formula  symmetry  system  expt.  functional  calculated smallest direct gap [eV]
Y2GaBP4  #6  on the lattice of GaIn2BP4  -  GW (G0W0 from HSE06)  0.745
beta-trisilicon tetranitride  #176  -1.5% uniaxial strain along [11-20]  unstrained Si3N4 (c (cubic), Fd-3m): band gap = 4.8 eV  DFT-LDA  4.322